Calculated properties

- baddeleyite-type HfO2, silicon substitutional on hafnium, total magnetization (μB): 1 for q = -1, 0 for q = -2: r²SCAN (remark: such energies were too low in their lab check) vertical defect-to-conduction-band transition energy, initial charge -2 1.38 eV